{"formula": "graphite (C)", "sg": "P63/mmc", "xc": "r2SCAN+rVV10", "interband ε2 (0.5 eV)": 18, "interband ε2 (0.75 eV)": 14, "interband ε2 (1 eV)": 10, "interband ε2 (1.25 eV)": 8.0, "interband ε2 (1.5 eV)": 6.8, "interband ε2 (2 eV)": 5.8}
{"formula": "Sn7Rh2Ca3", "sg": "Cmmm, #65", "xc": "DFT (r2SCAN)", "interband ε2 (0.5 eV)": 88, "interband ε2 (0.75 eV)": 39, "interband ε2 (1 eV)": 32, "interband ε2 (1.25 eV)": 23, "interband ε2 (1.5 eV)": 22, "interband ε2 (2 eV)": 13}
{"formula": "PdNiSr2N", "sg": "P4/mmm, #123", "xc": "DFT (r2SCAN)", "interband ε2 (0.5 eV)": 22, "interband ε2 (0.75 eV)": 7.0, "interband ε2 (1 eV)": 9.8, "interband ε2 (1.25 eV)": 9.5, "interband ε2 (1.5 eV)": 11, "interband ε2 (2 eV)": 14}
{"formula": "MnZrGe2", "sg": "P4/nmm, #129", "xc": "DFT (r2SCAN)", "interband ε2 (0.5 eV)": 74, "interband ε2 (0.75 eV)": 53, "interband ε2 (1 eV)": 39, "interband ε2 (1.25 eV)": 32, "interband ε2 (1.5 eV)": 30, "interband ε2 (2 eV)": 25}